At the r2SCAN level, Ca3 N2(10-11) surface (space group No. 164) (8.9 Å thick film) shows a surface energy of 0.77 J/m².
According to PBEsol, a Cu substitutional on Ag (CuAg) in Ag2 Au1 Sn1 (space group No. 123) (substituted fraction x = 1/16) has a density of states within about 0.4 eV of the Fermi level of 0.309 states/eV per atom.
According to HSE06, Al1 In3 Pd4(110) surface (space group No. 123) (11.1 Å thick film) has a work function of 4.58 eV.
According to r2SCAN, a neutral H interstitial in ZrSi2C3 (space group Pmm2) (24-atom cell, from the pure elements) has a defect formation energy of 0.66 eV.
According to SCAN, C6 Cr23 (space group No. 225) (remark: doubtful: it includes the strain energy of another functional's geometry) has an energy of formation of -0.06 eV per atom. In the lab, it shows a formation enthalpy of -87.2 kcal/mol (298 K).
According to r2SCAN, a neutral Cs antisite on the Rb site (CsRb) in C2 Cs1 Pt1 Rb1 (space group No. 156) (30-atom supercell) has a mean outward shift of the defect site's first shell of neighbours of 0.056 Å and a largest shift of a host atom of 0.075 Å.
According to PBEsol+D3, a Hg substitutional on Zn (HgZn) in Ge2 K2 O6 Zn1 (space group No. 20) (substituted fraction x = 1/4) (remark: doubtful: it includes the strain energy of another functional's geometry) has a substitution energy of 2.54 eV.
At the HSE06 level, a neutral Ir-on-In antisite in IrZnIn2 (space group P63/mmc) (32-atom cell) shows a density of states within about 0.4 eV of the Fermi level of 0.255 states/eV per atom.
According to PBEsol, V substituting for Pb (site 2 of 2) in PtNiPb2O6 (space group R3) (1 in 6) (remark: not the ground state; doubtful: two programs disagree under PBEsol) has a density of states within about 0.4 eV of the Fermi level of 0.400 states/eV per atom, a spin polarisation near the Fermi level of -17.27 %, a net spin moment of the cell of 4.396 μB and a largest spin moment on one atom of 1.404 μB.
According to PET-OMat-S (machine-learned potential), As2 Cu2 K1 Na1 Rb2 (space group No. 6) has a transverse speed of sound in a polycrystal of 1.429 km/s and an elastic Debye temperature of 154.9 K.
According to r2SCAN+D3(BJ)+SOC, Sn substituting for V in A15 V3Ir (space group Pm-3n) (1 in 24) has a density of states within about 0.4 eV of the Fermi level of 0.713 states/eV per atom.
According to optB88-vdW, a Pt substitutional on Ir (PtIr) in Ga1 Ir3 La2 (space group No. 166) (substituted fraction x = 1/12) has a density of states within about 0.4 eV of the Fermi level of 0.544 states/eV per atom.
At the MS0 level, Cs2U2O7 (space group C2/m) shows a calculated widest gap near the Fermi level of 1.802 eV and a calculated gap between filled and empty levels of 1.802 eV.
At the M06-SX level, Hg3 Mg2 S1 Se4 (space group No. 8) shows an onset of strong absorption (10 per μm) of 2.344 eV, a reflectance at 589 nm of 22.73 %, a refractive index at 589 nm of 2.748, an extinction coefficient at 589 nm of 0.420, a refractive index at 193 nm of 2.484 and an extinction coefficient at 193 nm of 1.145.
At the PET-OMat-S (machine-learned potential) level, HfZrCN (space group I-4m2) shows a volume of 12.3 Å³ per atom.
According to r2SCAN-L, Sn substituting for P (next to 3 Ga and 1 In) in In4Ga4P3As5 (space group P3m1) (1 in 9) (remark: doubtful: it includes the strain energy of another functional's geometry) has a substitution energy of 1.30 eV.
According to LDA (VWN), an As substitutional on S (AsS) in hexagonal La$_2$O$_2$S (25% As doping, +3% biaxial strain in the (0001) plane) has a net spin moment of the cell of 1 μB and a largest spin moment on one atom of 0.458 μB.
According to HSE06, RhPt3 (space group Pm-3m) has a calculated band gap of 0.00 eV.
At the LDA level, a vanadium substitutional on W in Mo1 Se2 Te2 W1 (space group No. 164) (substituted fraction x = 1/6) (remark: doubtful: it includes the strain energy of another functional's geometry) shows a substitution energy of -0.63 eV.
According to PBEsol, Cr1 Nb1 Ni14 (space group No. 123) has a lattice constant a of 4.976 Å and a lattice constant c of 6.977 Å.
According to EV93, Mo8 Nb2 W1(110) surface (space group No. 12) (9.3 Å thick film) has a work function of 3.19 eV.
According to MACE-MPA-0 (machine-learned potential), a neutral P vacancy defect (VP) (site 4 of 5) in As1 B6 P5 (space group No. 8) (24-atom cell, μ$_i$ = μ$_i$(pure element)) (remark: doubtful: the cell, or its vacuum, may be too small for this result) has a defect formation energy of 3.75 eV.
At the r2SCAN level, Ti4Mo5 (space group I4/mmm) shows a volume of 16.0 Å³ per atom.
At the PBEsol level, Ga2SeSTe (space group Cc) shows an energy of formation of -0.52 eV per atom.
At the r2SCAN+rVV10 level, a free-standing 2D crystal of C3 Ge2 Si4 Sn1 (space group No. 44) (1-layer) (remark: doubtful) shows a work function of 4.34 eV.
According to r2SCAN, Cd1 Hg1 Mg2 Te4(11-20) surface (space group No. 156) (11.4 Å thick film) has an electron affinity of 3.81 eV.
According to r2SCAN, a neutral O vacancy (site 1 of 2) in Rb2Zn3O4 (space group C2/c) (36-atom cell, from the pure elements) has a defect formation energy of 4.34 eV.
According to HSE06, Pb substituting for Sr (10-fold site) in Sr3V2O8 (space group R-3m) (1 in 6) has a substitution energy of 4.60 eV.
At the r2SCAN level, a Ti substitutional on Ca (TiCa) (4-fold site) in Ca5 Pd2 (space group No. 2) (substituted fraction x = 1/20) shows a lattice constant a of 6.591 Å, a lattice constant b of 7.621 Å, a lattice constant c of 8.887 Å, a mean distance from the doped site to its 4 nearest neighbours of 2.614 Å and a change in volume per atom of -2.508 %.
At the TASK level, a sheet of Ca2SCl2 (space group R-3m) (2 layers) shows an ionization potential of 7.55 eV.
At the HSE06 level, a neutral Sc vacancy defect (VSc) (next to 12 Cu, 1 Pd and 3 Sc) in Cu8 Pd1 Sc3 (space group No. 156) (36-atom supercell) shows a density of states within about 0.4 eV of the Fermi level of 0.467 states/eV per atom.
At the r2SCAN level, the (100) surface of Ni7GaP2 (space group I4/mmm) (3.6 Å film) shows a work function of 4.75 eV.